Calculated properties

Mg8N4H3F (#166) was studied in WC (remark: doubtful: it includes the strain energy of another functional's geometry), where its mixing enthalpy with respect to Fd-3m Mg2NF and Fd-3m Mg2NH equals 3.852 meV atom⁻¹. Mg4N2HF (Imma) was studied in PBEsol (remark: doubtful: the cell and its end members may not have kept one structure), where its mixing enthalpy with respect to Fd-3m Mg2NF and Fd-3m Mg2NH equals 4.487 meV atom⁻¹.